At the DFT-r2SCAN level, NdPd2Si2 [I4/mmm] shows a 1D u_rms(Nd) at 0 K of 0.034 Å, a 1D u_rms(Pd) at 0 K of 0.038 Å and a 1D u_rms(Si) at 0 K of 0.049 Å.
At the DFT-r2SCAN level, La₃Ba₂Si₃O₁₂F [P6₃/m] shows a 1D u_rms(Ba) at 0 K of 0.037 Å, a 1D u_rms(La) at 0 K of 0.033 Å, a 1D u_rms(Si) at 0 K of 0.041 Å, a 1D u_rms(O) at 0 K of 0.060 Å and a 1D u_rms(F) at 0 K of 0.072 Å.
According to DFT-r2SCAN, CrAsTe [Pca2₁] has a 1D u_rms(Cr) at 0 K of 0.042 Å, a 1D u_rms(As) at 0 K of 0.040 Å and a 1D u_rms(Te) at 0 K of 0.035 Å.
According to r²SCAN+rVV10, the calcium magnesium telluride Ca₅MgTe₆ [C2/m] has a 1D u_rms(Ca) at 0 K of 0.055 Å, a 1D u_rms(Mg) at 0 K of 0.072 Å and a 1D u_rms(Te) at 0 K of 0.040 Å.
According to DFT-r2SCAN, 2H-NbLiS₂ has a 1D u_rms(Li) at 0 K of 0.094 Å, a 1D u_rms(Nb) at 0 K of 0.032 Å and a 1D u_rms(S) at 0 K of 0.045 Å.
According to DFT-r2SCAN, tetragonal YOF has a 1D u_rms(Y) at 0 K of 0.035 Å, a 1D u_rms(O) at 0 K of 0.053 Å and a 1D u_rms(F) at 0 K of 0.065 Å.
At the DFT-r2SCAN level, L12 TaRh3 [Pm-3m] shows a 1D u_rms(Ta) at 0 K of 0.028 Å and a 1D u_rms(Rh) at 0 K of 0.031 Å.
According to DFT-r2SCAN, perovskite LuLaO₃ has a 1D u_rms(La) at 0 K of 0.034 Å, a 1D u_rms(Lu) at 0 K of 0.029 Å and a 1D u_rms(O) at 0 K of 0.060 Å.
At the DFT-r2SCAN level, the barium samarium oxide BaSm₂O₄ [Pnma] shows a 1D u_rms(Ba) at 0 K of 0.036 Å, a 1D u_rms(Sm) at 0 K of 0.031 Å and a 1D u_rms(O) at 0 K of 0.059 Å.
According to r²SCAN+U, MnSiB₂O₆ [R-3] has a 1D u_rms(Mn) at 0 K of 0.043 Å, a 1D u_rms(Si) at 0 K of 0.039 Å, a 1D u_rms(B) at 0 K of 0.049 Å and a 1D u_rms(O) at 0 K of 0.050 Å.
According to DFT-r2SCAN, the zinc indium chromium sulfide Zn₂InCr₃S₈ [R-3m] has a 1D u_rms(Zn) at 0 K of 0.046 Å, a 1D u_rms(In) at 0 K of 0.039 Å, a 1D u_rms(Cr) at 0 K of 0.041 Å and a 1D u_rms(S) at 0 K of 0.048 Å.
According to r²SCAN+rVV10, the sodium mercury phosphide Na₄HgP₂ [R-3m] has a 1D u_rms(Na) at 0 K of 0.075 Å, a 1D u_rms(Hg) at 0 K of 0.042 Å and a 1D u_rms(P) at 0 K of 0.058 Å.
According to DFT-r2SCAN, LiEu₂CN₂I₃ [Fd-3m] has a 1D u_rms(Li) at 0 K of 0.108 Å, a 1D u_rms(Eu) at 0 K of 0.041 Å, a 1D u_rms(C) at 0 K of 0.059 Å, a 1D u_rms(N) at 0 K of 0.064 Å and a 1D u_rms(I) at 0 K of 0.046 Å.
At the DFT-r2SCAN level, ordered In₀.₅Al₀.₅P [P-4m2] shows a 1D u_rms(In) at 0 K of 0.040 Å, a 1D u_rms(Al) at 0 K of 0.052 Å and a 1D u_rms(P) at 0 K of 0.048 Å.
According to r²SCAN+rVV10, PdK₂BrCl₃ [Amm2] has a 1D u_rms(K) at 0 K of 0.066 Å, a 1D u_rms(Pd) at 0 K of 0.045 Å, a 1D u_rms(Br) at 0 K of 0.053 Å and a 1D u_rms(Cl) at 0 K of 0.063 Å.
At the DFT-r2SCAN level, the barium oxide BaO₃ [Aea2] shows a 1D u_rms(Ba) at 0 K of 0.040 Å and a 1D u_rms(O) at 0 K of 0.070 Å.